First-principles data

[r2SCAN] Zr₀.₆₅W₀.₁₄Cu₀.₁₂Si₀.₀₉ glass (remark: a learned potential made the glass): density = 7.90 g/cm³
[r2SCAN+rVV10] amorphous Te₀.₇₁Ge₀.₂₉ (remark: a learned potential made the glass): density = 5.40 g/cm³
[r2SCAN+rVV10] amorphous Ta67Zn27Si6 oxide (remark: a learned potential made the glass): density = 7.013 g/cm³, elastic modulus (E) = 90.257 GPa, average cation coordination = 5.274, average bond length = 1.961 Å, ΔE_form = -2.772 eV per atom
[r2SCAN+rVV10] amorphous Te₀.₆₅Sb₀.₂₂Se₀.₁₃ (remark: a learned potential made the glass): density = 5.75 g/cm³
[r2SCAN] Co₀.₇₅B₀.₂Ni₀.₀₅ glass (remark: a learned potential made the glass): density = 8.38 g/cm³
[r2SCAN] W₀.₇Si₀.₁₆P₀.₁₄ glass (remark: a learned potential made the glass): density = 15.023 g/cm³, mean number of nearest neighbours = 11.763, average bond length = 2.783 Å, ΔE_form = 0.103 eV per atom
[r2SCAN+rVV10] amorphous Hf₀.₄₅Al₀.₂₆Zr₀.₂₂Ti₀.₀₇O₁.₈₇ (remark: a learned potential made the glass): density = 6.94 g/cm³
[r2SCAN+rVV10] amorphous S₀.₄As₀.₃₇Ga₀.₂₃ (remark: a learned potential made the glass): density = 3.85 g/cm³